Simulation summary

With HSE06+SOC, we obtain for the GeSn (Sn content 6.25%)–GaAs heterointerface, strained to GaAs (110) a valence band step from GaAs to Ge0.9375Sn0.0625 of 0.726 eV, a calculated band gap of Ge0.9375Sn0.0625 of 0.483 eV and a calculated band gap of GaAs of 1.304 eV.
With a dielectric-dependent hybrid+SOC, we obtain for the β-(Al0.75Ga0.25)2O3–β-(Al0.125Ga0.875)2O3 heterointerface, strained to β-Al1.25Ga0.75O3 (−201) (remark: this method failed a lab check: barrier for holes) a valence band step from β-(Al0.125Ga0.875)2O3 to β-(Al0.75Ga0.25)2O3 of -0.381 eV.
Calculations on the Ba0.5Pb0.5SnO3–SrZrO3 heterointerface, strained to Ba0.5Pb0.5SnO3 (001) with a dielectric-dependent hybrid+SOC yield a valence band step from SrZrO3 to Ba0.5Pb0.5SnO3 of 0.371 eV, a calculated band gap of Ba0.5Pb0.5SnO3 of 3.025 eV and a calculated band gap of SrZrO3 of 5.927 eV.
With HSE06+SOC, we obtain for the AlN–AlGaN (Al content 68.75%) heterointerface, strained to AlN (10−10) (remark: this method failed a lab check: barrier for holes) a valence band step from Al0.6875Ga0.3125N to AlN of -0.285 eV.
With a dielectric-dependent hybrid+SOC, we obtain for the SrSn0.5Ge0.5O3–Ba0.5Ca0.5TiO3 heterointerface, strained to SrTiO3 (001) a valence band step from Ba0.5Ca0.5TiO3 to SrSn0.5Ge0.5O3 of -0.592 eV, a calculated band gap of SrSn0.5Ge0.5O3 of 3.651 eV and a calculated band gap of Ba0.5Ca0.5TiO3 of 3.390 eV.
Calculations on the Sr0.5Ca0.5ZrO3–SrSnO3 heterointerface, strained to Sr0.5Ca0.5ZrO3 (001) with a dielectric-dependent hybrid+SOC yield a valence band step from SrSnO3 to Sr0.5Ca0.5ZrO3 of 0.102 eV, a calculated band gap of Sr0.5Ca0.5ZrO3 of 6.002 eV and a calculated band gap of SrSnO3 of 4.221 eV.
Calculations on the MgZnO (Mg content 12.5%)–Mg0.125Cd0.125Zn0.75O heterointerface, strained to ZnO (0001) with HSE06+SOC (remark: this method failed a lab check: barrier for holes) yield a valence band step from Mg0.125Cd0.125Zn0.75O to Mg0.125Zn0.875O of -0.032 eV.
With a dielectric-dependent hybrid+SOC, we obtain for the β-(In0.25Ga0.75)2O3–β-(In0.125Ga0.875)2O3 heterointerface, strained to β-(In0.25Ga0.75)2O3 (010) (remark: this method failed a lab check: barrier for holes) a valence band step from β-(In0.125Ga0.875)2O3 to β-(In0.25Ga0.75)2O3 of 0.016 eV.